r2SCAN gives an O atom (bonded to 2 In, 1 Ga and 1 Zn; to 1 In, 1 Ga and 1 Zn without the defect; 2.84 Å from the defect) at interstitial H (charge -1; as H on metal; nearest metals Ga at 1.6 Å, Zn at 2.9 Å, Ga at 3.2 Å, In at 3.2 Å and Ga at 3.3 Å) in amorphous InGaZnO4 (remark: not checked against measurements; a learned potential made the glass; usually not the lowest form at this charge; without the cell's charged background, about 0.2 eV higher per unit of positive charge; with the core hole its sign may differ) an O 1s BE shift (initial state only) vs. mean O BE of the defect-free film of -0.35 eV and a ΔEB(O 1s, initial state) with respect to the same site in the defect-free cell of -0.20 eV.